| Formula | System | Functional | Remark | ¹¹⁵In NQCC (C_Q) [MHz] | Quadrupole asymmetry parameter η |
|---|---|---|---|---|---|
| amorphous InGaZnO₄ cooled from the melt at 3 K/ps | In atom (bonded to 5 O; 2.57 Å from the defect) at an O vacancy (charge +2; the missing O was bonded to 2 In and 1 Ga; nearest metals In at 2.5 Å, In at 2.6 Å, Ga at 2.6 Å, Ga at 3.2 Å and Zn at 3.2 Å) | r²SCAN | such values missed their lab check, which had only other elements; a learned potential made the glass; the sign means little, as η is near 1 | 262 | 0.97 |